Computed values

[r2SCAN+rVV10] clean monoclinic ZrO2(-111) slab, surface Zr atom (bonded to 6 O, and to O of the adsorbate; 1.4 Å below the adsorbate-free surface's top heavy atom; one of 2 alike) beside reacted dicobalt hexacarbonyl tert-butylacetylene (rearranged), coverage 0.75 per nm² (remark: other products may be lower): minimum Zr–O bond length = 2.05 angstrom, distance from Zr to its farthest bonded O neighbor = 2.16 angstrom, surface–adsorbate Zr–O bond length = 2.55 angstrom